First-principles data

Q: What does rev-vdW-DF2 give for the band of the O-H stretch of weakly hydrogen-bonded OH bonded to Si (the higher in wavenumber of 2 such; 2 modes per cell) at the reacting site after the step O-H* + HfCl4 → O-HfCl3* + HCl on α-cristobalite SiO2(101) with 4.9 single silanols per nm² (1.6 nm² cell) (remark: not checked against measurements; the product may have lower forms)?
A: The infrared intensity (per cell, field normal to the surface) is 77 km/mol.

Task: estimate the r2SCAN+rVV10 result for the band of the O-H stretch of OH bonded to two Al (the lower in wavenumber of 2 such; 7 modes per cell) on hydroxylated α-Al2O3(0001) slab bearing 15.3 bridging OH per square nanometer of surface (cell covering 1.4 square nanometres) (remark: not checked against measurements).
Answer: infrared intensity (per cell, field normal to the surface) 49 km/mol

Task: estimate the rev-vdW-DF2 result for the band of the scissor of NH2 bonded to Si (one mode per cell) at the reacting site before the step N-MoCl4* + NH3 → N-MoCl3(NH2)* + HCl (earlier: MoCl5 binds at N-H and loses Cl as HCl; one surface proton had also moved) on (0001) surface of β-Si3N4 bearing 6.0 NH2 and 6.0 NH per square nanometer (cell covering 1.5 square nanometres) (remark: not checked against measurements).
Answer: infrared intensity (per cell, field normal to the surface) 20 km/mol

Task: estimate the rev-vdW-DF2 result for the band of the rock of CH3 bonded to Al (the 2nd highest in wavenumber of 3 such; 2 modes per cell) at the reacting site after the step Si-H* + AlMe3 → Si-AlMe2* + CH4 on dimerized Si(100) slab (2×1 reconstruction, one terminal H per dimer atom) (cell covering 1.2 square nanometres) (remark: not checked against measurements; the product may have lower forms).
Answer: infrared intensity (per cell, field normal to the surface) 0.3 km/mol

Q: What does HSE06-D3(BJ) give for the band of the antisymmetric N-H stretch of NH2 bonded to Al and Hf (one mode per cell) at the reacting site after the step N-H* + HfCl4 → N-HfCl3* + HCl on (10-10) face of AlN whose topmost Al atoms each carry one NH2 and whose topmost N atoms each carry one H (cell covering 0.9 square nanometres) (remark: not checked against measurements; the product may have lower forms)?
A: The infrared intensity (per cell, field normal to the surface) is 0.2 km/mol.

Task: estimate the rev-vdW-DF2 result for the band of the bend of H bonded to two Si (the lower in wavenumber of 2 such; one mode per cell) at the reacting site after the step Cl* + H* → HCl(g) (with both atoms from the first of two neighbouring top atoms that aren't dimerised (SiH-Cl and SiH-H); each site atom also has an outer H) on otherwise H-covered Ge(001)-2×1, with its top layer of Si (cell covering 2.6 square nanometres) (remark: not checked against measurements; the product may have lower forms).
Answer: infrared intensity (per cell, field normal to the surface) 0.0 km/mol

Task: estimate the PBEsol result for the band of the O-H stretch of hydrogen-bonded OH bonded to two Hf (the lower in wavenumber of 2 such; one mode per cell) at the reacting site after the step O-H* + MoO2Cl2 → O-MoO2Cl* + HCl on hydroxylated monoclinic HfO2(-111) slab carrying 2.3 bridging and 2.3 terminal OH groups per square nanometer (cell covering 1.3 square nanometres) (remark: not checked against measurements; the product may have lower forms).
Answer: infrared intensity (per cell, field normal to the surface) 24 km/mol

Q: What does PBEsol give for the band of the umbrella of GeH3 bonded to Si (2 modes per cell) at the reacting site after the step Ge2H6(g) → GeH3* + GeH3* (at the two atoms of one dimer (bare Si and bare Si)) on (2×1)-reconstructed Si0.25Ge0.75(001) surface terminated with hydrogen except at the reaction site (cell covering 2.5 square nanometres) (remark: not checked against measurements; the product may have lower forms)?
A: The infrared intensity (per cell, field normal to the surface) is 140 km/mol.

Task: estimate the PBEsol result for the band of the bend of OH bonded to three In (the higher in wavenumber of 2 such; one mode per cell) at the reacting site before the step O-H* + MoO2Cl2 → O-MoO2Cl* + HCl on hydroxylated bixbyite-type In2O3(111) (3.4 bridging OH nm⁻²) (cell covering 1.8 square nanometres) (remark: not checked against measurements).
Answer: infrared intensity (per cell, field normal to the surface) 1.0 km/mol